{"compound": "amorphous AlOF", "system": "top Al atom (originally bonded to 4 F and 2 O) carrying 1 Me2amd (the surface has 1 F fewer; Me2amd = N,N'-dimethylacetamidinate), in a rebuilt form of the surface, 1.39 nm² cell", "method": "r²SCAN+rVV10", "remark": "one site of one small amorphous model", "Bader charge of the Al atom [e]": 2.61, "total Bader charge of the ligands [e]": -0.76, "outward displacement of the Al atom [Å]": 0.07, "length of the Al atom's shortest bond to the surface [Å]": 1.80, "number of the Al atom's remaining bonds to the surface": 5}
{"compound": "2H-WSe2", "space_group": "P63/mmc", "system": "Al_{W} defect", "method": "r²SCAN+rVV10", "Bader charge of the Al atom (defect charge 0) [e]": 2.26, "Bader charge of the Al atom (defect charge -2) [e]": 2.28, "Bader charge of the Al atom (defect charge -3) [e]": 2.28}
{"compound": "HfSiO4", "space_group": "I41/amd", "system": "Al on Si's site", "method": "r2SCAN", "Bader charge of the Al atom (defect charge -1) [e]": 2.57}
{"compound": "HfZrO4", "space_group": "P21", "system": "Al on Hf's site, an ordered alloy", "method": "r2SCAN", "Bader charge of the Al atom (defect charge +1) [e]": 2.60, "Bader charge of the Al atom (defect charge -1) [e]": 2.59}
{"compound": "fluorinated α-Al2O3(0001) with 10.2 F/nm²", "system": "top Al atom (originally bonded to 3 F and 3 O) carrying 2 Br (the surface has 2 F fewer), 1.37 nm² supercell with the surface rebuilt", "method": "r²SCAN+rVV10", "remark": "the starting site has a lower form; the surface has many rebuilt forms, and lower ones may exist", "Bader charge of the Al atom [e]": 2.55, "total Bader charge of the ligands [e]": -1.55, "outward displacement of the Al atom [Å]": -0.05, "length of the Al atom's shortest bond to the surface [Å]": 1.76, "number of the Al atom's remaining bonds to the surface": 4}
{"compound": "InN", "system": "Al_{In} defect", "method": "r2SCAN", "Bader charge of the Al atom (defect charge 0) [e]": 2.49}
{"compound": "4H-SiC", "system": "Al_{i} defect", "method": "r2SCAN", "Bader charge of the Al atom (defect charge +3) [e]": 2.48, "Bader charge of the Al atom (defect charge +1) [e]": 2.46}
{"compound": "cubic perovskite TiSrO3", "system": "Al_{Sr} defect", "method": "r2SCAN", "Bader charge of the Al atom (defect charge +1) [e]": 2.57}
{"compound": "B-Nb2O5", "space_group": "C2/c", "system": "Al_{i} defect", "method": "r2SCAN", "Bader charge of the Al atom (defect charge +3) [e]": 2.60}
{"compound": "amorphous AlF3", "system": "top Al atom (originally bonded to 5 F) carrying 2 Br (the surface has 2 F fewer), 1.39 nm² cell", "method": "r²SCAN+rVV10", "remark": "one site of one small amorphous model", "Bader charge of the Al atom [e]": 2.55, "total Bader charge of the ligands [e]": -1.54, "outward displacement of the Al atom [Å]": 0.10, "length of the Al atom's shortest bond to the surface [Å]": 1.81, "number of the Al atom's remaining bonds to the surface": 3}
{"compound": "hexagonal La2O3", "system": "Al_{i} defect", "method": "r2SCAN", "Bader charge of the Al atom (defect charge +3) [e]": 2.54, "Bader charge of the Al atom (defect charge +1) [e]": 1.45}
{"compound": "zinc-blende GaSb", "space_group": "F-43m", "system": "interstitial Al", "method": "r²SCAN+rVV10", "Bader charge of the Al atom (defect charge +1) [e]": 0.67}
{"compound": "Al on Ru's site in a stack of amorphous Al2O3 between Ru(0001) electrodes", "system": "at interface 1, in the electrode monolayer next to the oxide, with 1 O–defect and 9 Ru–defect bonds, 10.5×10¹³ cm⁻²", "method": "HSE06", "remark": "one site in one model; run without spin", "Bader charge of the Al atom [e]": 2.09}
{"compound": "zinc-blende GeSi", "space_group": "F-43m", "system": "Al_{Ge} defect", "method": "r2SCAN", "Bader charge of the Al atom (defect charge -1) [e]": 2.00}
{"compound": "free-standing 2H-MoTe2 monolayer with an adsorbed Al atom", "method": "HSE06", "remark": "such sites, shapes and spins missed their lab check", "Bader charge of the Al atom (charge 0) [e]": 0.74, "distance from the Al atom to its nearest neighbour, Te (charge -1) [Å]": 2.84, "height of the Al atom above the sheet's outer atomic plane (charge -1) [Å]": 1.90, "Bader charge of the Al atom (charge -1) [e]": 0.71}
{"compound": "GaP", "system": "Al_{Ga} defect", "method": "r2SCAN", "Bader charge of the Al atom (defect charge 0) [e]": 2.22}
{"compound": "polar orthorhombic ZrO2", "system": "Al_{Zr} defect", "method": "r2SCAN", "Bader charge of the Al atom (defect charge +1) [e]": 2.60, "Bader charge of the Al atom (defect charge -1) [e]": 2.59}
{"compound": "Al occupying one Ti site in a stack of orthorhombic-phase Hf0.5Zr0.5O2 between (111)-oriented TiN electrodes", "system": "first atomic layer on the electrode side of interface 1, site bound to 3 N, 1 O and 1 Zr, 6.3×10¹³ defects/cm²", "method": "r2SCAN", "remark": "one site in one model; includes another atom's leaving its site; unstable Bader basins", "Bader charge of the Al atom [e]": 0.29}
{"compound": "Al substitutional at the S site of freestanding single-layer 1T-SnS2", "method": "HSE06", "remark": "the same atoms are lower as another defect; such sites, shapes and spins missed their lab check", "Bader charge of the Al atom (charge -1) [e]": 0.85, "net spin moment (charge -2) [μB]": 1, "distance from the Al atom to its nearest neighbour, Sn (charge -2) [Å]": 2.71, "Bader charge of the Al atom (charge -2) [e]": 1.01}
{"compound": "TiZrPb2O6", "space_group": "R3m", "system": "Al_{Zr} defect", "method": "r2SCAN", "Bader charge of the Al atom (defect charge +1) [e]": 2.58, "Bader charge of the Al atom (defect charge -1) [e]": 2.59}
{"compound": "Al on N's site in a stack of monoclinic HfO2(001) between TiN(111) electrodes", "system": "at interface 1 in the electrode's terminating plane, bound to 6 Ti, defect density 6.3×10¹³ per cm²", "method": "PBEsol", "remark": "one site in one model; the defect moves or rebonds away from this site", "Bader charge of the Al atom [e]": 0.68}
{"compound": "As2Se3", "space_group": "C2/m", "system": "Al_{As} defect, at the 4i position with 6 Se nearest neighbours at 2.68 Å on average", "method": "r²SCAN+rVV10", "remark": "this charge state isn't settled", "Bader charge of the Al atom (defect charge -2) [e]": 2.25}
{"compound": "Al-substituted Ta site in an a-HfO2 stack with TaN(001) electrodes on both sides and 4.8 more O per square nanometre", "system": "at interface 1, in the electrode monolayer next to the oxide, with 5 N–defect and 1 O–defect bonds, 8.0×10¹³ cm⁻²", "method": "LAK", "remark": "one site in one model", "Bader charge of the Al atom [e]": 2.54}
{"compound": "Al on W's site in a stack of monoclinic HfO2(010) between W(110) electrodes", "system": "in the electrode's outer plane at interface 1, at a site bonded to 2 O + 8 W, 9.4×10¹³ per cm²", "method": "HSE06", "remark": "one site in one model; includes another atom's leaving its site", "Bader charge of the Al atom [e]": 1.55}
{"compound": "Al_W in W(110)/a-SiO2/W(110) (O excess of 1.8 nm⁻²)", "system": "at interface 1, in the electrode monolayer next to the oxide, with 2 O–defect and 8 W–defect bonds, 8.8×10¹³ cm⁻²", "method": "LAK", "remark": "one site in one model; unstable Bader basins", "Bader charge of the Al atom [e]": 1.67}
{"compound": "c-BN", "system": "Al_{i} defect", "method": "r2SCAN", "remark": "the guest may have taken a host atom's site; may be far off, from a poor partition", "Bader charge of the Al atom (defect charge +3) [e]": 2.52, "Bader charge of the Al atom (defect charge +1) [e]": 2.51, "Bader charge of the Al atom (defect charge 0) [e]": 2.50, "Bader charge of the Al atom (defect charge -1) [e]": 2.50}
{"compound": "InAs", "system": "Al_{In} defect", "method": "r²SCAN+rVV10", "Bader charge of the Al atom (defect charge 0) [e]": 2.06}
{"compound": "ZnO", "system": "Al_{Zn} defect", "method": "r2SCAN", "Bader charge of the Al atom (defect charge +1) [e]": 2.57}
{"compound": "zinc-blende InSb", "space_group": "F-43m", "system": "Al on In's site", "method": "r²SCAN+rVV10", "Bader charge of the Al atom (defect charge 0) [e]": 1.77}
{"compound": "cubic Dy2O3", "system": "Al_{i} defect", "method": "r2SCAN", "remark": "this charge state isn't settled", "Bader charge of the Al atom (defect charge 0) [e]": 1.34, "Bader charge of the Al atom (defect charge -1) [e]": 0.34}
{"compound": "3R-MoS2", "system": "Al_{Mo} defect", "method": "r²SCAN+rVV10", "Bader charge of the Al atom (defect charge -2) [e]": 2.38, "Bader charge of the Al atom (defect charge -3) [e]": 2.39}
{"compound": "Al on N's site in a stack of amorphous HfO2 and amorphous SiO2 between TiN(001) electrodes with 1.7 more O per nm²", "system": "2.3 Å from the electrode's outer plane at interface 1 (with the amorphous HfO2), at a site bonded to 5 Ti, 8.6×10¹³ per cm²", "method": "PBEsol", "remark": "one site in one model; the defect moves or rebonds away from this site; includes another atom's leaving its site", "Bader charge of the Al atom [e]": 2.43}